Compound; Space group; Case; Functional; Remark; Result
Cd2MnO3; P63mc; -; PBEsol; not the ground state; elastic Debye temperature 232.1 K
trigonal MgCd₃Zn₂Se₆; P3m1; -; HSE06; -; computed band gap 1.82 eV
tetragonal YScSi; I4/mmm; -; PBEsol; -; lowest optical phonon at the zone centre (negative if imaginary) 111.2 cm⁻¹
Ca2ZnCdSi2; C2/m; -; r2SCAN; -; "density of states within about 0.4 eV of the Fermi level 0.207 states/eV per atom; highest zone-centre vibration of the computed cell 323.4 cm⁻¹"
rhombohedral Cu₄SnAs₁₀; R3m; fixed Cu₄SnP₁₀ cell; PBEsol; -; density of states within about 0.4 eV of the Fermi level 0.209 states/eV per atom
hexagonal RbYS₂; P6₃/mmc; +0.75% (10-10) biaxial strain; r2SCAN-L; -; "energy relative to the unstrained cell 0.715 meV/atom; mean in-plane stress, positive in tension 0.701 GPa"
MgCdSSe; Pmm2; +1.6% biaxial strain in the (010) plane; DD-RSH-CAM; -; computed band gap 3.14 eV
monoclinic Sc₂AlIn₃Se₆; Cm; -; MACE-MPA-0 (machine-learned potential); -; volume 25.4 Å³ per atom
cubic Hf₃TiRh₄Sb₄; P-43m; -; PBEsol; doubtful; static dielectric constant 23.3
monoclinic AgCuSn; Cc; -; PET-OMat-S (machine-learned potential); without LO-TO splitting; highest zone-center phonon 155 cm⁻¹
In5AlAs3Bi3; P3m1; -1% uniaxial strain along [11-20]; r2SCAN; -; volume 32.1 Å³ per atom
orthorhombic WRuCu₂; Ama2; -; AM05; doubtful: it includes the strain energy of another functional's geometry; formation energy 0.22 eV per atom
cubic Zr₆PtAg; Pm-3; -; TM; -; volume 20.4 Å³ per atom
tetragonal Co₂PtNi; I4/mmm; -; AM05+SOC; -; "density of states within about 0.2 eV of the Fermi level 1.185 states/eV per atom; largest spin moment on one atom 1.755 μB; largest orbital moment on one atom, in size 0.097 μB"
rhombohedral Lu₂ZnTiO₆; R-3; fixed La₂ZnTiO₆ cell; r2SCAN+D3(BJ)-ATM; -; "lowest optical phonon at the zone centre (negative if imaginary) 108.5 cm⁻¹; mean electronic relative permittivity 4.779; long-wavelength refractive index (mean over directions) 2.186; birefringence (extraordinary less ordinary index) 0.012"
monoclinic TeSe₂; C2; -; DD-r2SCANH; -; computed band gap 1.53 eV